Simulation summary

We ran RPBE + Boltzmann transport with electron-phonon scattering on AgO in P4_2/mmc (remark: the same calculation in r2SCAN missed its lab check on Hall coefficients for a constant mean free path) and found that its weak-field ordinary Hall coefficient at 295 K with the magnetic field along the a axis is -2.31 ×10⁻¹⁰ m³/C, its low-field ordinary Hall coefficient RH at 295 K for B ∥ c is 1.36 ×10⁻¹⁰ m³/C, its ordinary ⟨RH⟩ (295 K, B → 0, orientation average) is -1.08 ×10⁻¹⁰ m³/C and its μ_Hall (295 K, e-ph scattering only, from direction-averaged quantities) is 1.2 cm2/V·s.

When the aluminum–silicon neutral-atom pair in isolation (lowest-energy state found, classical scattering from the repulsive branch, as a function of c.m. collision energy) is calculated with scalar-relativistic PBE0 (remark: not checked against measurements), the elastic momentum-transfer cross section Qm at 100 eV is 2.66 Å², the elastic momentum-transfer cross section Qm at 300 eV is 1.42 Å², the elastic momentum-transfer cross section Qm at 1000 eV is 0.643 Å² and the elastic momentum-transfer cross section Qm at 3000 eV is 0.253 Å².

When the reaction O-H* + Hf(NMe2)4 → O-Hf(NMe2)3* + HNMe2 (Hf(NMe2)4 = tetrakis(dimethylamido)hafnium) on amorphous Ta2O5 with 4.7 OH/nm² (surface cell area 1.27 nm², p = 10 Pa) is calculated with transition-state theory on r2SCAN+rVV10 (remark: not checked against measurements; an upper limit; one patch of a glass that a learned potential made; the slab has a lower form; with estimated vibrations), the Arrhenius activation energy for desorption of the gaseous product at 250 °C is 0.57 eV, the log10 of the pre-exponential of the product desorption step in s⁻¹ at 250 °C is 18.3 and the lg(k_des/s⁻¹) for gaseous product desorption, T = 250 °C is 12.8.

We ran HSE06 on an interstitial H atom in cubic BN (global-minimum configuration found for each charge state) (remark: not checked against measurements) and found that its minimum principal component of the elastic dipole tensor for q = 0 (positive = expansive) is 4.3 eV, its second-largest principal component of the elastic dipole tensor for charge state 0 (positive if the defect expands the lattice) is 4.3 eV and its highest principal component of the elastic dipole tensor, P_max (charge state 0, positive for expansion of the host) is 29.8 eV.

When an adatom of nitrogen on the (100)-oriented copper surface (nitrogen in the energetically favored site, area density 1.7 nm⁻²) is calculated with RPBE on rescaled rev-vdW-DF2 geometries (remark: the same calculation in rev-vdW-DF2 missed its lab check on pure metals), the E_ads(N) vs. NH3(g) − 3/2 H2(g) (exothermic if < 0) is 1.78 eV.

When hydroxylated rutile SnO2(110), with 4.7 terminal OH and 4.7 bridging OH per nm², after adsorbing 1.6 HF per nm² (periodic surface cell, 1.29 nm² in area) is calculated with HSE06//r2SCAN+rVV10 (remark: sensitive to the slab's thickness), the vacuum-referenced VBM of the slab's upper half is -8.30 eV and the vacuum-referenced CBM projected on the upper half of the slab is -4.93 eV.

When AlMe2Cl adsorbed on a free monolayer of WSe2 (molecular adsorbate, areal density 0.66 nm⁻²) is calculated with HSE06-D3//r2SCAN+rVV10 (remark: not checked against measurements), the adsorption energy with respect to 1/2 (AlMe2Cl)2(g) is -0.19 eV.

When the reaction Si-C + NH3 → Si-NH2 + H-C of one molecule with one Si-C bond in amorphous SiCN:H with a hydrogen content of 21 at.% (simulation cell Si46N32C26H28) (at one 1.92 Å bond picked for a low transition state, with the attacked Si bonded to 1 H, 1 N and 2 C, and the leaving C to 1 H and 3 Si at angles of 97°, 112° and 133° to the bond) is calculated with transition-state theory on r2SCAN+rVV10 (remark: not checked against measurements; the glass is a bond-switching model; this glass's gap and easiest reactions may be those of defects; may be several orders of magnitude too high; no tunnelling or back reaction), the decadic logarithm of the rate coefficient in s⁻¹ for a molecule in the site neighbouring the bond at 25 °C is -5.0 and the log10(r/s⁻¹) for the per-bond rate r at 25 °C and an equilibrium gas pressure of 1 bar is -6.8.

We ran HSE06 on r2SCAN+rVV10 geometries on a free-standing (111) slab of monoclinic (P21/c) Hf0.5Zr0.5O2 with 2 cation layers (alternately stacked hafnium and zirconium planes, uncoated) (remark: not checked against measurements; the k-mesh can miss a band edge) and found that its ionisation potential averaged over the two faces is 7.82 eV, its electron affinity χ (two-surface average) is 2.31 eV and its theoretical E_gap (counting any surface states) is 5.51 eV.

We ran r2SCAN on an O atom (bonded to 2 In and 2 Zn; to 2 In and 1 Zn without the defect; 3.14 Å from the defect) at an O vacancy holding one H (charge +1; as H on metal; the missing O was bonded to 1 In, 1 Ga and 1 Zn; nearest metals In at 1.9 Å, Ga at 2.3 Å, Zn at 2.4 Å, In at 2.8 Å and In at 3.4 Å) in amorphous InGaZnO4 (a-InGaZnO4) (remark: not checked against measurements; a learned potential made the glass; without the cell's charged background, about 0.2 eV higher per unit of positive charge; with the core hole its sign may differ) and found that its ΔEB(O 1s, initial state) with respect to the pristine-film O average is -0.23 eV and its O 1s binding energy shift without final-state effects, relative to the same atom in the absence of the defect is 0.23 eV.

When an interstitial H atom paired with Cu incorporated on the Zn sublattice in wurtzite ZnO in P6_3mc (charge 0, Cs symmetry, local vibrational mode: the 4th highest of 4, mostly of atoms other than the defect's H, in a phonon gap) is calculated with r2SCAN, the normalized kinetic energy distribution (KED) weight in the mode for a neighboring O atom 0.99 Å away from the defect's H is 0.66, the fraction of the mode's kinetic energy on a nearby Zn atom is 0.11, the mode kinetic energy fraction on the defect H is 0.06, the fraction of the mode's kinetic energy on a nearby O atom is 0.03 and the kinetic energy fraction of the mode localized on a Cu neighbor at 1.94 Å from the defect H is 0.02.

When a Si dangling bond (backed by two Si and one Ge, a centre of the Pb family) near the interface of SiO2 on Si0.75Ge0.25(001) pseudomorphic to Si (0.9 Å into the Si0.75Ge0.25 from interface 1, total charge 0, reaction: Si-H → bare Si + H in a nearby bond) is calculated with HSE06 + transition-state theory with a kT/h prefactor (remark: one path at one site in one model; more than one step, with one saddle converged; the products have a lower arrangement; this method missed its lab check), the base-10 logarithm of the reverse rate constant (s⁻¹) including zero-point energy at 125 °C is 6.7 and the base-10 logarithm of the reverse rate constant (s⁻¹) including zero-point energy at 400 °C is 9.5.

When SiH3SiHSiH3* dissociation into SiH3SiH* and SiH3* on the Co/Si-terminated CoSi2(110) surface is calculated with harmonic transition-state theory on r2SCAN+rVV10//rev-vdW-DF2 (remark: the same calculation in rev-vdW-DF2 missed its lab check on barriers; the barrier may be far too high, as the path may not begin at the reactant's lowest pose; no saddle, as the path falls straight to the products), the common logarithm of the rate constant of the back reaction in s⁻¹ per site, at 300 °C and unit coverages is 2.1.

We ran RPBE//rev-vdW-DF2 on the reaction of adsorbed MoF with adsorbed H to give adsorbed Mo and adsorbed HF on the (110) surface of molybdenum (remark: this method puts whole depositions too far uphill) and found that its reaction energy E_rxn, non-interacting separate adsorbates is 1.87 eV.

We ran DLPNO-CCSD(T)/CBS//B3LYP-D4 plus ωB97M-V/SMD solvation with no outer waters on the solution equilibrium [Ge(OH)6]^2- + C2H2O4 <=> [Ge(C2O4)(OH)4]^2- + 2 H2O with water as the solvent (ligand, in any protonation state: oxalate) (remark: not checked against measurements, and ωB97M-V/SMD's mean absolute error on binding constants is 8.1 log units) and found that its base-10 logarithm of the equilibrium constant at 25 °C is 27.1.

When the reaction RhCl(PF3)2* → Rh(PF3)2* + Cl* on Rh(111) precovered with 10.2 Si per nm² (1.57 nm² cell) is calculated with RPBE//rev-vdW-DF2 (remark: no saddle, as the path falls straight to the products), the apparent barrier along the proposed path, referenced to the gas-phase reactant is -2.43 eV.

When the gas-phase addition RuO4 + H2O → RuO3(OH)2 is calculated with ωB97X-D3(BJ) (remark: a species has a lower, rearranged form), the Hirshfeld atomic charge q(Ru) in the product is 1.05 e.

When regular Si-O bonding site near the all-amorphous interface of SiO2 on InGaZnO4 (0.4 Å into the amorphous InGaZnO4 from interface 1, total charge 0, reaction: among the atoms of Si-O + a free H atom, a step that breaks In-O, In-O and Zn-O and forms In-O, Zn-O, Zn-O and O-H) is calculated with r2SCAN+rVV10 (remark: one path at one site in one model; not checked against measurements), the energy of the initial state relative to the neutral site alone and a free H atom is 0.23 eV.

We ran r2SCAN on an O atom (bonded to 2 In and 2 Ga; 3.49 Å from the defect) at an O vacancy (charge +2; the missing O was bonded to 3 In and 1 Ga; nearest metals Ga at 2.1 Å, In at 2.4 Å, In at 2.6 Å, Ga at 3.2 Å and In at 3.3 Å) in amorphous In-Ga-O with In:Ga = 2:1 (remark: not checked against measurements; a learned potential made the glass; without the cell's charged background, about 0.2 eV higher per unit of positive charge; with the core hole its sign may differ) and found that its ΔEB(O 1s, initial state) with respect to the pristine-film O average is 0.36 eV and its O 1s binding energy shift without final-state effects, relative to the same atom in the absence of the defect is 0.15 eV.

We ran rev-vdW-DF2 on SiH2(NEt2)2 adsorbed on TiN(111), with a full layer of O in the places of the next N, and H on one O in three (coverage 0.62 per nm², intact) (remark: not checked against measurements; an idealized termination; at best metastable, as a reacted form is lower in r2SCAN+rVV10) and found that its adsorption energy (negative if bound) is -0.99 eV.

We ran B2GP-PLYP-D3(BJ)//ωB97X-D3(BJ) on I-atom loss on electron ionization of gaseous RuI3 (products: RuI2⁺ + I + 2 e⁻) (remark: not checked against measurements; includes a large, rough spin-orbit shift; a ground state's spin is unsure) and found that its thermodynamic energy threshold E_thr at 0 K is 10.43 eV.

When the chlorine–gallium neutral-atom pair in isolation (lowest potential curve found, separated-atom asymptote set to zero) is calculated with scalar-relativistic PBE0 (remark: not checked against measurements), the interaction energy ΔE_int at 0.2 Å is 9902.6 eV, the interaction energy ΔE_int at 0.25 Å is 6134.8 eV, the interaction energy ΔE_int at 0.3 Å is 3952.4 eV, the interaction energy ΔE_int at 0.35 Å is 2666.9 eV, the interaction energy ΔE_int at 0.4 Å is 1881.4 eV and the interaction energy ΔE_int at 0.45 Å is 1377.5 eV.

We ran r2SCAN ΔSCF on r2SCAN+rVV10 geometries on the (101) surface of α-cristobalite SiO2 with OCH3 at a coverage of 4.9 nm⁻² (remark: its lab check passed, but had no case like this) and found that its vacuum-referenced Si 2p3/2 XPS binding energy of the interior component at a depth of roughly 5 Å (calibrated to a single measured peak) is 107.61 eV and its vacuum-referenced O 1s XPS binding energy of the interior component at a depth of roughly 5 Å (calibrated to a single measured peak) is 536.85 eV.

We ran r2SCAN+SOC on AgAuZn2 in Fm-3m (remark: not checked against measurements) and found that its (ħω_p)² is 82.4 eV².